Calculated properties

rock-salt strontium monotelluride [#225]
functional: GGA-PBE
D<sub>calc</sub>: 4.71 g/cm^3
energy relative to the most stable decomposition products: -899 meV per atom
cohesive energy: 3.76 eV/atom
measured: density = 4.83 g/cm³ (rock-salt), cohesive energy = 660 kJ/mol, or 3.42 eV per atom (heats of formation)

VP<sub>2</sub>O<sub>7</sub> [#15]
functional: GGA-PBE
magnetization M: 0.0 Bohr magnetons per atom

ZnB2C8N8 [No. 164]
functional: r2SCAN+rVV10
magnetization M: 0.0 Bohr magnetons per atom

FeBrCl<sub>2</sub> [#58]
functional: r2SCAN+rVV10
enthalpy of formation: -1.0 eV/atom

EuWB4 [Cmmm]
functional: r²SCAN
D<sub>calc</sub>: 9.62 g/cm^3
energy relative to the most stable decomposition products: 30 meV per atom
cohesive energy: 6.24 eV/atom
D(E<sub>F</sub>): 0.46 per eV per atom

ZrCuSiP [#129]
functional: r2SCAN+rVV10
enthalpy of formation: -0.8 eV/atom

Lu<sub>2</sub>O<sub>2</sub>(SeO<sub>3</sub>) [#9]
functional: HSE
enthalpy of formation: -2.5 eV/atom

K<sub>2</sub>NiBr<sub>6</sub> [#186]
functional: r2SCAN+rVV10
enthalpy of formation: -1.1 eV/atom

Y<sub>3</sub>CHSe<sub>2</sub> [#194], start: r²SCAN
functional: G0W0@r2SCAN
lowest direct r2SCAN+G0W0 bandgap: 1.40 eV
difference between the direct and fundamental band gaps (G0W0 from r2SCAN): 0.11 eV

CoMo<sub>3</sub>N<sub>4</sub> [#164], without spin polarization
functional: GGA-PBE
enthalpy of formation: -0.3 eV/atom

bismuth telluride iodide (BiTeI) [#156]
functional: HSE
calculated electronic band gap: 1.6 eV
measured: optical gap = 0.46 eV (light polarised E parallel to c, possibly direct transition)

CsCl-type GdMg
functional: GGA-PBE
D<sub>calc</sub>: 5.34 g/cm^3
energy relative to the most stable decomposition products: -27 meV per atom
cohesive energy: 2.69 eV/atom
D(E<sub>F</sub>): 1.18 per eV per atom
measured: density = 5.442 g/cm³ (CsCl type, powder, 302 K, X-ray diffraction)